Simulation summary

| crystal | system | method | remark | d_min(Ru–Al) [Å] | longest Ru–Al bond length [Å] | Ru-Ru bond length (min) [Å] | maximum Ru–Ru bond length [Å] | Ru–C(ads) bond length [Å] | Ru–O(ads) bond length [Å] |
|---|---|---|---|---|---|---|---|---|---|
| RuAl(110) (clean surface) | surface Ru atom (bonded to 6 Al and 4 Ru, and to C and O of the adsorbate; 0.1 Å above the adsorbate-free surface's top heavy atom; one of 3 alike) beside intact adsorbed dicobalt hexacarbonyl tert-butylacetylene, adsorbed at a surface density of 1.00 × 10¹⁴ per cm² | r²SCAN+rVV10 | at best metastable, as a reacted form is lower | 2.54 | 2.66 | 2.92 | 3.07 | 2.18 | 2.24 |